Simulation summary

formula & space group & system & functional & remark & result \\
\hline
ordered In0.5GaAl0.5NAs & No. 6 & at 4 GPa & HSE06 hybrid DFT & - & theoretical band gap 0.00 eV \\
MoMn3Ge2C2 & No. 156 & - & HSE06 hybrid DFT & doubtful: the cell isn't fully relaxed & DOS within ~0.2 eV of EF 0.334 states/eV per atom; electron spin polarization in an energy window around EF 3.29 %; maximum local spin moment 3.679 μB \\
Zr2CoSi2 & No. 12 & uniaxial ε_[100] = -3%, ε⊥ = 0 & DFT (PBEsol) & - & DOS within ~0.2 eV of EF 0.653 states/eV per atom; strain energy per atom 13.01 meV/atom; axial stress under uniaxial loading (tensile positive) -9.294 GPa \\
ordered In0.25Ga0.25Al0.5Sb & No. 8 & - & DD-r²SCANH & - & theoretical band gap 1.05 eV \\
TaMo7 & P4/mmm & - & HSE06 hybrid DFT & - & DOS within ~0.2 eV of EF 0.449 states/eV per atom; polycrystalline shear modulus in the Voigt-Reuss-Hill approximation 133.9 GPa; Young's modulus (Voigt–Reuss–Hill average) 346.4 GPa; elastic stiffness c11 443.3 GPa; elastic stiffness c12 227.8 GPa; elastic stiffness c13 163.8 GPa \\
SrCaRh4Sn4 & Cmmm & -1.5% uniaxial strain along [001] & r2SCAN meta-GGA & without LO-TO splitting & highest phonon wavenumber at q = 0 (without LO–TO splitting) 233 cm⁻¹ \\
ordered RhCo2Al0.5Ga2.5 & No. 139 & - & r²SCAN+rVV10 & - & V/N 12.1 Å³ per atom \\
KSrIrH6 & No. 216 & - & r2SCAN meta-GGA & - & lowest optical phonon frequency at Γ (imaginary shown as negative) 112.8 cm⁻¹; mean high-frequency relative permittivity 3.320; directionally averaged long-wavelength refractive index 1.822; Δn (ne − no) 0.000 \\